Rb3HCl2, (11-20) film, about 9 Å thick ({110} on the underlying cubic axes), with Cs for the outermost Rb
functional: PBEsol
conduction band minimum below the vacuum level: 0.93 eV

RaAs2O6 [P-31m], (10-11) surface, 3.5 Å film
functional: r2SCAN
conduction band minimum below the vacuum level: 2.51 eV

RbMgBi(100) [P4/nmm], slab thickness = 7.4 Å
functional: PBEsol
conduction band minimum below the vacuum level: 3.11 eV

SrS3, (100) film, about 13 Å thick
functional: HSE06
conduction band minimum below the vacuum level: 3.61 eV

alpha-GaBr2(001), slab thickness = 5.0 Å
functional: WC
conduction band minimum below the vacuum level: 2.96 eV

ilmenite ZnSnO3(0001), slab thickness = 18.7 Å
functional: r2SCAN
conduction band minimum below the vacuum level: 4.65 eV

La3NPBi(001) [P21/m], slab thickness = 9.3 Å
functional: HSE06
conduction band minimum below the vacuum level: 2.62 eV

MgBeZnTe3(11-20) [P3m1], slab thickness = 4.2 Å
functional: PBEsol
conduction band minimum below the vacuum level: 3.58 eV

CsTlO2(11-20) [R-3m], slab thickness = 3.5 Å
functional: r2SCAN
conduction band minimum below the vacuum level: 2.24 eV

KPtO6I(11-20) [P312], slab thickness = 5.2 Å
functional: r2SCAN+D3(BJ)-ATM
conduction band minimum below the vacuum level: 4.86 eV

CdZn2S2Te(11-20) [P3m1], slab thickness = 10.2 Å
functional: WC
conduction band minimum below the vacuum level: 3.77 eV

ordered Mg0.4Cd0.6S0.2Se0.8(11-20) [R3m], slab thickness = 8.4 Å
functional: LAK
conduction band minimum below the vacuum level: 3.75 eV

Ca2NbN3(001) [C2/c], slab thickness = 10.5 Å
functional: PBEsol
conduction band minimum below the vacuum level: 1.94 eV

Ag4SiO4 [P42/n], (001) surface, 7.0 Å film
functional: HSE06
conduction band minimum below the vacuum level: 5.56 eV

Bi2InS4I(010) [C2/m], slab thickness = 5.9 Å
functional: HISS+SOC
conduction band minimum below the vacuum level: 4.49 eV

RaMg2S3 [Immm], (010) surface, 13.0 Å film
functional: PBEsol
conduction band minimum below the vacuum level: 2.79 eV

YScCTe [P63mc], (11-20) surface, 7.3 Å film
functional: GAM
conduction band minimum below the vacuum level: 3.28 eV

BaRuV2O8(10-10) [P-3m1], slab thickness = 4.8 Å
functional: r2SCAN+D3(BJ)-ATM
conduction band minimum below the vacuum level: 5.08 eV

YI3, Hf incorporated on the Y sublattice in a sheet, 1/8 substitution
functional: r2SCAN
conduction band minimum below the vacuum level: 3.66 eV

BaOsF6 [R-3m], (11-20) surface, 11.3 Å film
functional: HSE06
conduction band minimum below the vacuum level: 4.84 eV

Ga5AlN3As3 [P31m], (10-10) surface, 10.7 Å film
functional: HSE06
conduction band minimum below the vacuum level: 4.17 eV

CdHg2STe2(010) [Cmc21], slab thickness = 7.7 Å
functional: LDA
conduction band minimum below the vacuum level: 4.46 eV

Zn2VO4 [C2/m], (100) surface, 10.2 Å film
functional: HSE06
conduction band minimum below the vacuum level: 3.64 eV

RbMnO4 [Pnma], (001) surface, 3.8 Å film
functional: r2SCAN+SOC
conduction band minimum below the vacuum level: 5.00 eV

Pt3TeS2Se3 [Cm], sheet, 2 layers
functional: r2SCAN
remark: doubtful
conduction band minimum below the vacuum level: 4.27 eV

BiSBr [P21/m], two-dimensional structure, thickness of 5 layers
functional: r2SCAN+D3(BJ)
conduction band minimum below the vacuum level: 4.88 eV

HfSn2S2Se4 [C2/m], two-dimensional structure, thickness of 2 layers
functional: r2SCAN+D3(BJ)
conduction band minimum below the vacuum level: 5.56 eV

Li2ZrO3(100) [Cmmm], slab thickness = 4.2 Å
functional: HSE06
conduction band minimum below the vacuum level: 1.13 eV

MoTlOCl4, P incorporated on the O sublattice in a sheet, 1/4 substitution
functional: PBEsol
conduction band minimum below the vacuum level: 5.68 eV

LuCoH3(100) [Cmcm], slab thickness = 3.5 Å
functional: PBEsol
conduction band minimum below the vacuum level: 2.65 eV

Sr5N2S2(010) [C2/m], slab thickness = 9.7 Å
functional: HSE06
conduction band minimum below the vacuum level: 1.96 eV

ordered InTe0.5Se0.5 [Cm], two-dimensional structure, thickness of 4 layers
functional: r2SCAN+D3(BJ)
remark: doubtful
conduction band minimum below the vacuum level: 4.26 eV